First-principles data

At the r2SCAN+U level, Cu₂Ge₂O₇Sr (Pnma, no. 62) shows an E_form of -1.8 eV atom⁻¹.
At the r2SCAN level, Hf4Ru7As6 (Im-3m) shows a shear modulus of 91 GPa and a Young's modulus of 240 GPa.